DFT results

Si(C2H4NO2)2(OH)4²⁻ ion in water solution, octahedral, singlet, ligand bound by 2 amine N; ligand, in any protonation state: glycinate by ωB97M-V/SMD//B3LYP-D4 with no outer waters => Si charge in Knizia's intrinsic atomic orbital scheme 1.78 e, mean intrinsic atomic orbital charge per glycinate ligand -0.73 e, mean IAO partial charge on the OH ligands -0.58 e, IAO charge on the most positive H 0.383 e
α-Al2O3, interstitial copper (Cu(i)) diffusion, path: the lowest for long-range travel within one plane, charge +1 by HSE06 hybrid DFT (remark: not checked against measurements) => lowest principal value of the migration dipole tensor, P_saddle − ⟨P_ground⟩ with the ground state averaged over its orientations (positive when it dilates the lattice) 2.5 eV, second-largest eigenvalue of the migration dipole tensor P_sad − ⟨Pgs⟩, ground state averaged over its orientations, positive sign for dilation 6.0 eV, maximum eigenvalue of the elastic dipole difference P_saddle − ⟨Pgs⟩, with ⟨ ⟩ the average over orientations (positive = expansive) 11.3 eV
an O vacancy near the interface of SiO2 on 4H-SiC(11-20), 2.0 Å into the amorphous SiO2 from interface 1, at a site bonded to 2 Si by r2SCAN meta-GGA (remark: one site in one model; the carrier is trapped on other atoms nearby; the same calculation in HSE06 missed its lab check) => effective Hubbard correlation energy U of the defect at charge 0 2.88 eV
monoclinic HfO2, interstitial nitrogen (N(i)), charge +2, spin 1/2, about C1 symmetry, nucleus: N with 2 O at 1.35 to 1.36 Å and 4 Hf at 2.40 to 2.93 Å, part of the defect and with the most spin by DD-PBE0 on HSE06 geometries => ¹⁴N isotropic hyperfine coupling constant 42.6 MHz, nitrogen-14 anisotropic hyperfine parameter (A∥ − a)/2 42.5 MHz, e²Qq/h (¹⁴N) 5.16 MHz, N↑ − N↓ in the atom's Voronoi cell 0.671 electrons
bare Mo(110) slab, MoCl5 adsorbed on a full inhibitor layer of trimethylamine (bound by NMe3 → C3H8N* + ½ H2; 3.3 per nm²), less one molecule per cell,, lateral cell area 1.54 nm², under 10 Pa of gas by transition-state theory on rev-vdW-DF2//r²SCAN+rVV10 (remark: not checked against measurements; with estimated vibrations) => log10(θ) at adsorption-desorption equilibrium for the intact molecule, 400 °C, reactions ignored 0.0
the aqueous cleavage of the Si-B bond of SiH2(OH)-BH3⁻ (a cluster model of boron-doped silicon) by HF, 3 further explicit waters, etchant at 1 mol/L, direct path with no adduct by LC-ωPBE-D3(BJ)/SMD//B3LYP-D4 (remark: this method missed its lab check) => Gibbs free energy of the reactant complex relative to the separated reactants at 25 °C 20.1 kJ/mol, ΔG‡ of the first step (H transfer) measured from the separated reactants at 25 °C 75.5 kJ/mol, Gibbs energy change on forming the intermediate (bond not yet broken) from the isolated reactants at 25 °C 21.8 kJ/mol, ΔG(separated reactants → product complex) at 25 °C -77.5 kJ/mol
gaseous SOCl, name: chlorooxosulfur by binary-encounter-Bethe (BEB) theory on Hartree-Fock orbitals with an ωB97M-V threshold (remark: not checked against measurements) => Maxwellian electron-impact ionization rate coefficient at Te = 2 eV 1.1e-16 m³/s, Maxwellian electron-impact ionization rate coefficient at Te = 3 eV 1e-15 m³/s, Maxwellian electron-impact ionization rate coefficient at Te = 5 eV 7.6e-15 m³/s, Maxwellian electron-impact ionization rate coefficient at Te = 10 eV 4.4e-14 m³/s
amorphous In-Ga-Zn oxide (In:Ga:Zn = 2:3:1), Ga atom (with a share of the trapped electrons; neighbours O at 1.94, 2.01 and 2.05 Å; nearest metal In at 2.68 Å; 1.8 Å from the defect) at an O vacancy holding one H (charge -1; as H on metal; the missing O was bonded to 1 In and 2 Ga; nearest metals Ga at 1.8 Å, Ga at 1.8 Å, In at 2.1 Å, Ga at 3.6 Å and Ga at 3.6 Å) by HSE06 on r²SCAN geometries (remark: such values missed their lab check; a learned potential made the glass; it may ionize in a larger cell; metals trap two of the electrons, and in HSE06 such forms are almost never as stable as charge +1) => ⁷¹Ga quadrupole coupling constant (C_Q) -29.4 MHz, EFG tensor asymmetry 0.47
an isolated pair of neutral Mo and Ru atoms, lowest electronic state found, spin-unrestricted by scalar-relativistic r²SCAN => number of spin-up minus spin-down electrons with the atoms 1 Å apart 2, number of spin-up minus spin-down electrons with the atoms 1.2 Å apart 2, number of spin-up minus spin-down electrons with the atoms 1.3 Å apart 2, number of spin-up minus spin-down electrons with the atoms 1.4 Å apart 2, number of spin-up minus spin-down electrons with the atoms 1.8 Å apart 2
O-terminated TiN(111) with 1 ML O on the sites of the next N layer and H on 1/3 of the O atoms, trimethylaluminium adsorbed, surface cell area 0.93 nm² by transition-state theory on r²SCAN+rVV10 (remark: not checked against measurements) => Arrhenius activation energy of molecular desorption at 250 °C 1.60 eV, base-10 logarithm of the Arrhenius A factor for non-dissociative desorption in s⁻¹ at 250 °C 19.3, log10 of the rate coefficient for molecular desorption in s⁻¹ at 150 °C 0.2, log10 of the rate coefficient for molecular desorption in s⁻¹ at 250 °C 3.9, log10 of the rate coefficient for molecular desorption in s⁻¹ at 350 °C 6.3, log10 of the rate coefficient for molecular desorption in s⁻¹ at 450 °C 8.1
the reaction Si2H6* → SiH3SiH2* + H* on Si-terminated NbSi2(10-12) by optB88-vdW//rev-vdW-DF2 (remark: not checked against measurements) => ΔE_rxn (species adsorbed separately) -0.77 eV
bare Ru(0001) slab, HfI4 adsorbed on a full inhibitor layer of butylphosphonic acid (bound by BuPO3H2 → PC4H10O3* + ½ H2; 5.7 per nm²), lateral cell area 1.57 nm², under 10 Pa of gas by transition-state theory on r²SCAN+rVV10 (remark: not checked against measurements; the reference layer relaxed to a lower form; with estimated vibrations) => log10(θ) at adsorption-desorption equilibrium for the intact molecule, 250 °C, reactions ignored -8.8
a-InZnO (In:Zn = 1:5), O atom (neighbours Zn at 1.99 Å (which has 3 O), Zn at 2.12 Å (5 O), Zn at 2.15 Å (4 O), Zn at 2.21 Å (4 O), In at 2.25 Å (6 O); 2.54 Å from the defect) at an O vacancy (charge +1; the missing O was bonded to 4 Zn; nearest metals Zn at 1.8 Å, Zn at 1.9 Å, Zn at 2.0 Å, Zn at 2.5 Å and Zn at 3.2 Å) by LAK on r²SCAN geometries (remark: a learned potential made the glass; this form is never the stable one in HSE06) => atomic s spin population ρs in the PAW sphere 0.003 electrons, atomic p spin population (PAW sphere) 0.039 electrons
Cu(111) (clean surface), surface Cu atom (bonded to 9 Cu, and to Cl of the adsorbate; level with the adsorbate-free surface's top heavy atom; one of 3 alike) beside reacted SiMe2Cl2 (split into C2H6ClSi (on Cu) and Cl (on Cu)), surface coverage 1.14 nm⁻² by r²SCAN on r²SCAN+rVV10 geometries (remark: other products may be lower) => ground-state partial charge on Cu from Bader analysis 0.13 e, final-state Bader charge of Cu, including the core-hole charge 0.64 e
one Ga atom on free-standing pristine monolayer 1T-ZrS2, where it lands by r²SCAN+rVV10 (remark: this method missed its lab check) => atom-to-midplane distance of the sheet 3.16 Å
SiCl3N(CH3)2/MoSi2(10-11) (hexagonal phase, Si termination) by r²SCAN+rVV10//rev-vdW-DF2 (remark: the same calculation in rev-vdW-DF2 missed its lab check) => surface binding energy of the adsorbate, Eb (negative if bound) -0.68 eV, E_f vs. CH4(g), NH3(g), SiH4(g), HCl(g) and H2(g) -1.68 eV